DFT results

* Ag2Al2SSe3 [C2]: TASK CBM effective mass 0.23 m_e
* Sn2AsTe [R3m]: HSE06 computed bandgap 0.00 eV
* GdPd2Si3 [P6/mmm]: PBEsol computed bandgap 0.00 eV
* InSbSe3, two-dimensional (2D) nanosheet: mBEEF electron affinity (EA) 4.95 eV
* Ag9Cu(101) [P4/m], film thickness 10.1 Å: BEEF-vdW (remark: doubtful: it includes the strain energy of another functional's geometry) E_surf 0.89 J/m²
* Mg2ZnN2(110) [I4/mmm], film thickness 13.3 Å: HSE03 electron affinity (EA) 3.13 eV
* Bi2InS4I(010) [C2/m], film thickness 3.9 Å: LDA electron affinity (EA) 4.27 eV
* FeCu8 [I4/mmm], (001) surface, 3.5 Å film: HSE06 (remark: not the ground state; doubtful) electronic density of states near the Fermi level (within about 0.2 eV) 0.311 states/eV per atom
* Pt5NiGeSi2(010) [Amm2], film thickness 11.5 Å: r²SCAN+rVV10 electronic density of states near the Fermi level (within about 0.2 eV) 0.245 states/eV per atom
* MgLa3Y2 [P4/mmm], (101) surface, 10.6 Å film: BLYP WF 1.89 eV
* SrTl3(111) [Pm-3m], film thickness 11.3 Å: optB88-vdW (remark: doubtful: the cells may differ in a second way, such as a distortion that only some of them made, so their differences needn't come from the stated change) electronic density of states near the Fermi level (within about 0.2 eV) 0.826 states/eV per atom
* Zr2Pd3NiAl2 [P3m1], (11-20) surface, 8.4 Å film: HSE06 electronic density of states near the Fermi level (within about 0.2 eV) 0.449 states/eV per atom
* MoVS4, neutral vanadium-on-Mo antisite in a sheet, 36-atom cell, chemical potentials of the pure elements: N12 (remark: doubtful: it includes the strain energy of another functional's geometry) E_f 0.23 eV
* Se(100) [Cmcm], film thickness 12.4 Å: PBEsol (remark: doubtful) electronic density of states near the Fermi level (within about 0.2 eV) 0.257 states/eV per atom
* BaZrGeO5 [C2/c], Bi dopant on a Ge site (Bi(Ge)), sublattice concentration 1/4: SCAN+rVV10 (remark: doubtful: it includes the strain energy of another functional's geometry) substitution energy 4.12 eV
* PdGeSe [Pca2_1]: PET-OMat-S (machine-learned potential) Voigt–Reuss–Hill shear modulus 39.10 GPa, VRH-averaged elastic modulus E 103.1 GPa, highest phonon frequency at q = 0 for the cell used in the calculation 228.8 cm-1, Hill-averaged Poisson ratio 0.319, isotropic aggregate VP 4.442 km/s, transverse wave speed cT in a polycrystalline solid 2.292 km/s
* Ti4C2AsP [P-6m2]: r²SCAN+SOC electronic density of states near the Fermi level (within about 0.2 eV) 0.617 states/eV per atom
* Sb2Se2Te [C2/m]: rev-vdW-DF2 Voigt–Reuss–Hill shear modulus 23.29 GPa, VRH-averaged elastic modulus E 57.80 GPa, Hill-averaged Poisson ratio 0.241
* Y2ZrP3(100) [I4/mmm], film thickness 5.8 Å: HSE06 computed bandgap 0.00 eV
* Mg2CdZnTe4 [I-42m], Cu dopant on a Cd site (Cu(Cd)), sublattice concentration 1/4: HSE06 computed largest gap near EF 2.285 eV, computed gap between the highest occupied and lowest unoccupied levels 0.000 eV
* HfVBi [I4/mmm]: r²SCAN unit cell dimension a 4.370 Å, unit-cell parameter c 13.53 Å, calculated density 11.27 g/cm3, nearest-neighbor distance averaged over all atoms 2.817 Å, avg. distance from V to its 4 NNs 2.763 Å, avg. distance from Hf to its 4 NNs 2.763 Å
* MgPtPd4(010) [Cmmm], film thickness 17.4 Å: HSE06 WF 4.87 eV
* YFe4Ge2, (100)-oriented film, ≈7 Å thick, Ge → Sn substitution at the outermost Ge sites: r²SCAN magnetic moment 1.25 μB/atom
* In4AlN3P2(11-20) [R3m], film thickness 7.3 Å: HISS+SOC (remark: doubtful: this k-mesh is coarse for a metal) VBM depth below vacuum 5.75 eV
* Ti4Ta4W3(110) [C2/m], film thickness 8.9 Å: r²SCAN+SOC (remark: doubtful: it includes the strain energy of another functional's geometry) E_surf 2.72 J/m²
* MoSi [P4/nmm], neutral B interstitial defect (B(i)), 32-site supercell: PBEsol electronic density of states near the Fermi level (within about 0.4 eV) 0.368 states/eV per atom
* NiWO4 [P21/c], (001) surface, 5.0 Å film: PBEsol maximum local spin moment 1.491 Bohr magnetons
* ScRuAl5 [P4/mmm], Pt substituting for Ru, 1 in 4: LDA electronic density of states near the Fermi level (within about 0.4 eV) 0.340 states/eV per atom
* ordered MgSe0.5Te0.5 [R3m], Bi dopant on a Se site (Bi(Se)), sublattice concentration 1/16: DD-r²SCANH (remark: doubtful) computed largest gap near EF 1.957 eV
* Y3ScAg2 [P4/mmm]: PET-MAD-S 1.6 (machine-learned potential) incompressibility 55 GPa
* MgRuNiAl [F-43m], (110) surface, 16.8 Å film: r²SCAN+rVV10 (remark: doubtful) electronic density of states near the Fermi level (within about 0.2 eV) 0.550 states/eV per atom
* KCr5Se8 [C2/m], neutral Cr monovacancy (V(Cr)) (site 3 of 3), 28-site supercell: M06-SX (remark: doubtful) computed gap between the highest occupied and lowest unoccupied levels 0.000 eV, M_tot per cell 24 Bohr magnetons